compound  symmetry  case  functional  remark  result
Al(CH$_{3}$)$_{3}$Cl at Al-terminated ZrAl$_{3}$(110) (D0₂₃ phase)  -  -  r2SCAN+rVV10//rev-vdW-DF2  the same calculation in rev-vdW-DF2 missed its lab check  formation energy relative to Al(s), CH$_{4}$(g), HCl(g) and H$_{2}$(g) -0.33 eV
boundary diffusion of the substitutional-S/Rh-site-vacancy pair along the Σ3 (112) symmetric tilt boundary with [1-10] tilt axis in CsCl-type RhAl  -  -  RPBE  not checked against measurements; a path might leave an antisite behind  ΔE$_{m}$ ([11-1]) 3.61 eV; migration barrier along the easiest direction, referenced to bulk 0.23 eV; migration barrier in the easiest direction minus the bulk's, plus the segregation energy -1.30 eV
ZnO  -  H$_{i}$–Sn$_{Zn}$, net spin 1 μB at charge +2 and 0 μB at charge +1  r²SCAN  one charge is never the lowest (negative U); the pair isn't bound at some charges; from an extrapolated curve; such barriers missed their lab check, and real ones can be far lower  height of the crossing point above the initial-state minimum in the configuration coordinate diagram, electron capture at q = +2 0.08 eV; Marcus-theory energy barrier to electron capture, initial charge +2 0.10 eV; Marcus barrier for hole capture in charge state +1 0.14 eV
bare TiN(100)  -  reaction AlCl3 → AlCl2* + Cl* (dissociative adsorption), 1.16 nm² cell  transition-state theory on r2SCAN+rVV10  this method missed its lab check on barriers; its electronic state is in doubt  log10(k/s⁻¹) from the adsorbed state at 100 °C -3.4; log10(k/s⁻¹) from the adsorbed state at 200 °C 0.0; log10(k/s⁻¹) from the adsorbed state at 300 °C 2.2; log10(k/s⁻¹) from the adsorbed state at 400 °C 3.7
bare anatase TiO2(101)  -  O atom (bonded to C, and to Ti of the surface) of intact adsorbed CoCp(CO)2, coverage 0.86 per nm²  r2SCAN on r2SCAN+rVV10 geometries  -  Bader atomic charge q(O) in the electronic ground state -1.21 e; net Bader charge of the core-ionized oxygen atom, core-hole charge included -0.73 e; screening electrons gained by the adsorbate with the core hole (Bader count, which overstates charge transfer) 0.10
atom of hydrogen bound to the aluminum-terminated (110) face of Al$_{3}$Ti already covered with 17.9 titanium atoms per square nanometer  -  1.4 nm² cell  r2SCAN+rVV10//rev-vdW-DF2  the same calculation in rev-vdW-DF2 missed its lab check on clean surfaces; the surface itself rearranges; the program warned about an electronic state  reaction energy of formation from gaseous H$_{2}$ -1.23 eV; change in adsorbate binding energy from the clean surface (positive = weakened, negative = strengthened) -1.04 eV
layered hexagonal (held flat) ZnO with Sc on 8.33% of the cation sites and compensating vacancies on 4.17% of the cation sites  -  stress-free, one quasi-random Zn42Sc4O48 cell  HSE06 on r2SCAN+rVV10 geometries  not checked against measurements  ΔE$_{VBM}$ with respect to the wurtzite phase (aligned at anion sites) -0.06 eV; ΔE$_{c}$ relative to wurtzite (anion-aligned) 0.03 eV
wurtzite AlN  P63mc  interstitial Fe, charge +3, 1 unpaired electron, no free-carrier scattering, averaged over directions  r2SCAN + T-matrix and Boltzmann transport  this method missed its lab check on dopants that give free carriers; the defect's scattering is probably a little low; leaves out scattering by the defect's spin or reorientation  phonon thermal conductivity at 300 K and a defect density of 1 × 10¹⁷ cm⁻³ 344 W m⁻¹ K⁻¹; phononic thermal conductivity at 300 K with 1 × 10¹⁸ defects per cubic centimeter 338 W m⁻¹ K⁻¹; lattice thermal conductivity (LTC) with 1 × 10^19 defects/cm^3 at T = 300 K 290 W m⁻¹ K⁻¹; κ$_{L}$ at 300 K with 1 × 10²⁰ defects/cm³ 153 W m⁻¹ K⁻¹; 300 K lattice thermal conductivity at a defect density of 1E21 cm-3 51.7 W m⁻¹ K⁻¹
amorphous In-Ga-Zn oxide (In:Ga:Zn = 5:1:3)  -  O atom (bonded to 4 In; 3.57 Å from the defect) at an O vacancy (charge 0; the missing O was bonded to 4 In; nearest metals In at 1.8 Å, In at 1.9 Å, In at 1.9 Å, In at 3.6 Å and In at 3.7 Å)  r²SCAN  not checked against measurements; a learned potential made the glass; with the core hole its sign may differ  O 1s binding energy shift in the initial-state approximation, relative to the O mean in the pristine film -0.33 eV; initial-state contribution to the O 1s binding energy shift, referenced to the same atom with no defect present 0.15 eV
amorphous In-Zn oxide (In:Zn = 1:2)  -  Zn atom (bonded to 4 O; 2.76 Å from the defect) at an O vacancy (charge +2; the missing O was bonded to 4 Zn; nearest metals Zn at 2.0 Å, Zn at 2.4 Å, Zn at 2.8 Å, Zn at 2.8 Å and Zn at 3.1 Å)  r²SCAN  not checked against measurements; a learned potential made the glass; includes a lasting rearrangement of the glass; without the cell's charged background, about 0.2 eV higher per unit of positive charge; with the core hole its sign may differ  Zn 1s binding energy shift in the initial-state approximation, relative to the Zn mean in the pristine film 0.17 eV; initial-state contribution to the Zn 1s binding energy shift, referenced to the same atom with no defect present 0.38 eV
amorphous Ga$_{2}$O$_{3}$  -  O atom (bonded to 4 Ga; 2.59 Å from the defect) at an O vacancy (charge +2; the missing O was bonded to 3 Ga; nearest metals Ga at 1.9 Å, Ga at 1.9 Å, Ga at 2.0 Å, Ga at 3.1 Å and Ga at 3.2 Å)  r²SCAN  not checked against measurements; a learned potential made the glass; without the cell's charged background, about 0.2 eV higher per unit of positive charge; with the core hole its sign may differ  O 1s binding energy shift in the initial-state approximation, relative to the O mean in the pristine film 0.15 eV; initial-state contribution to the O 1s binding energy shift, referenced to the same atom with no defect present 0.44 eV
C  Fd-3m, no. 227  Co$_{C}$ defect, charge 0, spin 1/2, about C2v symmetry  PBEsol on HSE06 geometries  -  net unpaired spin on all carbon atoms combined 0.54 electrons; net unpaired spin on all cobalt atoms combined 0.46 electrons
ordered In$_{0.25}$Al$_{0.75}$P  P-43m, no. 215  Ba$_{In}$ defect, an ordered alloy  DD-RSH-CAM  this method missed its lab check on levels  E$_{ZPL}$ (electron capture, initial charge 0) 1.43 eV; reorganisation energy λ for electron capture by a centre of charge 0 0.21 eV; average phonon energy for electron capture in charge state 0 34 meV; configuration-coordinate crossing-point barrier for electron capture by the 0 charge state 1.74 eV; vertical emission energy for radiative electron capture by the 0 state 1.22 eV; free-to-bound emission linewidth at 300 K (electron capture in charge state 0) 0.26 eV
Si(001)/SiO$_{2}$/HfO$_{2}$ structure with lanthanum incorporated in the gate dielectric  -  added F atom (bonded to 1 Si at 1.60 Å; 0.7 Å into the amorphous SiO2 from the Si/SiO2 interface at the channel's upper face) at a Si dangling bond (backed by two Si and one O) with added F (charge 0; 0.1 Å into the amorphous SiO2 from the Si/SiO2 interface at the channel's upper face) in a stack  PBEsol ΔSCF on HSE06 geometries  atoms' shifts narrowly missed their lab check; one small model of the interface  F 1s peak position in binding energy (zero at the Si VBM, one-point experimental calibration) 685.72 eV
interstitial H near the interface of Si$_{3}$N$_{4}$ with Al$_{0.25}$Ga$_{0.75}$N of either polarity  -  2.0 Å into the amorphous Si3N4 from interface 2, the N face, (000-1), of Al0.25Ga0.75N against Si3N4, bonded to 1 N at charge +1, bonded to 1 N at charge -1  HSE  one site in one model; a metastable level; the defect moves or rebonds away from this site; the H stays a proton, with its electrons on the stack's own atoms; this method missed its lab check  E$_{t}$ − E$_{v}$ (+1/0), Al$_{0.25}$Ga$_{0.75}$N 3.60 eV; E$_{C}$ − E$_{t}$ (+1/0, Al$_{0.25}$Ga$_{0.75}$N) 0.12 eV; defect level (+1/0) above E$_{V}$ of a-Si$_{3}$N$_{4}$ 3.03 eV; (+1/0) charge transition level below the CBM of amorphous Si$_{3}$N$_{4}$ 1.42 eV
ordered Mg$_{0.125}$Zn$_{0.875}$Se  F-43m, no. 216  Cr$_{Mg}$ defect, an ordered alloy  r2SCAN with HSE06 band edges  such peaks were too low in GaN; this method missed its lab check on levels  vertical emission energy for radiative electron capture by the +1 state 1.29 eV
clean Pt(111)  -  ordered monolayer of the phosphonic acid C6H7O3P (R-PO(OH)2 → RPO3H* + ½ H2, R = phenyl), 3.75 molecules per nm², 1 per cell  r2SCAN+rVV10 on rev-vdW-DF2 geometries  this kind of calculation missed its lab check; such changes were mostly too negative  ΔWF upon coating -1.93 eV
hydroxylated rutile SnO2(110), with 4.7 terminal OH and 4.7 bridging OH per nm²  -  ordered monolayer of the aminosilane C10H17NSi (O-H* + R-SiMe2(NMe2) → O-SiMe2R* + HNMe2, R = phenyl), 2.33 molecules per nm², 1 per cell  rev-vdW-DF2  sensitive to the slab's thickness  average number of bonds anchoring the adsorbate to the surface 1 per molecule; d(Si_mol–O_surf) 1.69 angstrom
gas-phase ligand exchange Ru(CH3)Cp(CO)2 + Zn(C2H5)2 → Ru(C2H5)Cp(CO)2 + Zn(C2H5)(CH3)  -  -  PW6B95-D3(BJ)//ωB97X-D3(BJ)  not checked against measurements  ΔH$_{rxn}$ at 298 K -16.2 kJ/mol
AlOs  Pm-3m, no. 221  dissolved Fe, rich limits set by the pure elements or spontaneous vacancies, ignoring other compounds  r²SCAN  this method missed its lab check  Os-rich equilibrium activation enthalpy of diffusion via V_Al, with its most stable site as the zero of energy 7.01 eV; activation energy for Al-vacancy-mediated diffusion at equilibrium under Al-rich conditions, referenced to the most stable site 9.35 eV
elementary step RhCl(PF3)2* → Rh(PF3)2* + Cl* on CH3-covered Rh(111) with 6.4 preadsorbed CH3 per nm²  -  supercell area of 1.57 nm²  harmonic transition-state theory on r2SCAN+rVV10//rev-vdW-DF2  the same calculation in rev-vdW-DF2 missed its lab check on clean surfaces' barriers; the saddle has no imaginary mode on a rigid slab; any barrier to entering the layer is left out; the slab's lower magnetic state isn't used; may be too fast, as any rise to the separated fragments isn't counted  log10 γ (reaction probability per gas-phase collision with the surface, no blocking by the layer, 300 °C) 0.0
HfO$_{2}$:Ti (Pca2₁, Ti on 6.25% of cation sites)  -  (001) film at +1% biaxial strain, one quasi-random Hf30Ti2O64 cell, uniform polarization reversal with the polar and spacer layers swapping roles  r2SCAN+rVV10  -  mean anion displacement between the two polarization states, relative to the cations 0.535 angstrom; path-averaged dynamical charge of the anion -1.91 e
the reaction CH3C(CH2)(CH3)N* → CH3C(CH2)CH3* + N* on Si-terminated Mo3Si(110) precovered with 14.8 Si per nm²  -  1.35 nm² cell  RPBE//rev-vdW-DF2  the surface itself rearranges; an adsorbed state may be short-lived; the layer has a lower arrangement that the search missed; the layer rearranges into a lower form than its reference; the barrier may be too low, as DFT didn't follow the whole path  E$_{a}$ from the adsorbed reactant 0.57 eV
amorphous HfF$_{4}$  -  top Hf atom (originally bonded to 6 F) carrying 4 H (the surface has 4 F fewer), 1.39 nm² cell  r2SCAN+rVV10  includes a rearrangement of the surface; one site of one small amorphous model  Bader atomic charge of Hf 2.51 e; sum of the Bader charges of the ligands -2.10 e; outward atomic displacement of Hf -0.61 angstrom; shortest bond distance from the Hf atom to the surface 2.11 angstrom; number of unbroken bonds between the Hf atom and the surface 2
bixbyite Y$_{2}$O$_{3}$  -  vanadium substituting for Y, on the Y site with 6 O neighbours at a mean 2.28 Å, net spin 2 μB at charge 0 and 3 μB at charge -1  HSE  such barriers missed their lab check, and real ones can be far lower  height of the crossing point above the initial-state minimum in the configuration coordinate diagram, electron capture at q = 0 0.02 eV; Marcus-theory energy barrier to electron capture, initial charge 0 0.02 eV
Al-doped monoclinic ZrO$_{2}$ (P21/c) with 12.5% of the cation sites substituted, charge-compensating vacancies on 3.12% of the O sites and the dopants clustered on neighbouring sites  -  stress-free, Zr28Al4O62 cell  HSE  not checked against measurements  calculated band gap (counting any defect levels) 5.24 eV
clean Si(111)(2×2) with adatoms  -  band of the antisymmetric Ge-H stretch of GeH3 bonded to Si (2 modes per cell) at the reacting site after the step GeH4(g) → GeH3* + H* (at an adatom and the nearest rest atom (bare Si and bare Si)), 1.5 nm² cell  r2SCAN+rVV10  not checked against measurements; the product may have lower forms  absolute IR intensity A per cell (E-field perpendicular to the surface) 2.8 km/mol
the reaction CHCHCHCHCCH* → CHCHCHCH* + CHC* on Hf/N-terminated HfN(100)  -  -  harmonic transition-state theory on RPBE//rev-vdW-DF2  a much lower path may exist  log10 of the forward rate coefficient in s⁻¹ at 200 °C 0.8; log10 of the forward rate coefficient in s⁻¹ at 300 °C 3.0; log10 of the forward rate coefficient in s⁻¹ at 400 °C 4.5; common logarithm of the rate constant of the back reaction in s⁻¹ per site, at 300 °C and unit coverages 7.2
amorphous SiOₓ with x = 1.75 (modelled as Si40O70)  -  reaction Si-Si + NH3 → Si-NH2 + H-Si of one molecule with one Si-Si bond, at one 2.35 Å bond picked as typical, with the attacked Si bonded to 3 O and 1 Si, and the leaving Si to 3 O and 1 Si at angles of 102°, 103° and 132° to the bond  r2SCAN+rVV10  the glass is a bond-switching model; other bonds change too  zero-point energy (ZPE) contribution to the transition state energy, referenced to the isolated molecule and the empty glass -0.03 eV; ZPE correction to the reaction energy (from the gas-phase molecule and pristine glass) 0.12 eV
an extra Ta atom in fluorosilicate glass (SiOF) with 7% F  -  charge +3, mean over cells' lowest sites  r²SCAN  this method missed its lab check; the glass is a bond-switching model  separation of the tantalum atom from its closest neighbor 1.93 angstrom
isolated Pt(ads) on biaxially strained Cu(110) (ε = −3%, compressive)  -  -  r2SCAN+rVV10  this method missed its lab check on metal adatoms; the adatom is metastable, as it's lower once it enters or rearranges the surface  adsorption energy referenced to the isolated gas-phase atom (negative if bound) -5.856 eV
CH$_{3}$CH$_{2}$I* → CH$_{3}$CHI* + H* on Ru(0001) precovered with 9.8 CO/nm²  -  1.02 nm² cell  r2SCAN+rVV10//rev-vdW-DF2  the same calculation in rev-vdW-DF2 missed its lab check on clean surfaces' barriers; further bonds break past the saddle  E$_{a}$ from the adsorbed reactant 1.20 eV